DFT results

According to DFT-r2SCAN, a-WTaB (atomic ratio W:Ta:B = 58:5:37) (remark: a learned potential made the glass; this method failed its lab check) has a total thermal conductivity λ at T = 600 K of 9.34 W m-1 K-1.

According to a learned potential, amorphous Si18Se82 has a density of 3.554 g/cc, an atomic density of 30.661 atoms/nm³ and an average coordination of 2.363.